Computed values

Calculations on Lu incorporated on the Bi sublattice (site 1 of 2) in SrBi2O4 (space group C2/m, No. 12) (1 out of 8) with r²SCAN+rVV10 yield a cell length a of 19.01 angstrom, a unit cell dimension b of 4.315 angstrom, a c-axis length of 6.164 angstrom, a mean dopant-site bond length (CN = 4) of 2.122 angstrom and a ΔV/V (per-atom volumes) of 1.227 %. With HSE06 hybrid DFT, we obtain for neutral Ag on the Ir site (14-fold site) in Sc4Ir3Ag (space group R-3m, No. 166) (32-atom supercell, elemental reference states) (remark: doubtful: it includes the strain energy of another functional's geometry) a formation energy E_f of 1.80 eV. Calculations on the (100) surface of MgNiSi (space group P4/nmm) (9.6 Å film) with r2SCAN meta-GGA yield a density of states within about 0.2 eV of the Fermi energy of 0.554 states/eV per atom. With HISS, we obtain for a film, in (001) orientation, of Ni2Al5 (~10 Å thick, outermost Al replaced by In) (remark: doubtful) a density of states within about 0.2 eV of the Fermi energy of 0.265 states/eV per atom. Calculations on TiMoAl2 (space group Imm2) with mBEEF yield a computed VBM–CBM gap of 0.00 eV. Calculations on neutral Fe on the Pt site (next to 8 Fe and 4 Pt) in Fe5Pt3 (space group Cmmm, No. 65) (cell size N_atoms = 32) with PBEsol+DMFT yield a largest lasting magnetic moment of any d shell in the paramagnetic regime of 2.527 μB and a largest instantaneous d-electron local moment of 2.780 μB. Calculations on Nb15ReRh16 (space group I4/mmm, No. 139) with HSE06 hybrid DFT yield a density of states within about 0.4 eV of the Fermi energy of 0.615 states/eV per atom. With r²SCAN+rVV10, we obtain for a neutral missing Ge atom (site 5 of 7) in Ge7C (space group Imm2, No. 44) (carbon-rich, 32 atoms/cell) a formation energy E_f of 2.71 eV. With DFT (PBEsol), we obtain for Fe2PtNi (space group I-4m2) a cell length a of 3.653 angstrom, a c-axis length of 7.304 angstrom, a theoretical density of 12.45 g/cc, a mean NN distance of 2.583 angstrom and a closest atom–atom distance of 2.583 angstrom. Calculations on Cd incorporated on the Nb sublattice in fergusonite yttrium orthoniobate (space group C2/c, No. 15) (1 out of 4) with PBEsol+SOC yield a total spin magnetic moment of the cell of 2.998 μB, a largest on-site spin moment of 0.407 μB and a largest magnitude of the atomic orbital moment μL of 0.007 μB. Calculations on HfPo (space group P6_3/mmc, No. 194) with DFT (PBEsol) yield a density of states within about 0.4 eV of the Fermi energy of 0.406 states/eV per atom. Calculations on the (001) surface plane of RbSrCl3 (space group Pnma, No. 62) (11.4 Å thick film) with DFT (PBEsol) yield a computed VBM–CBM gap of 4.70 eV.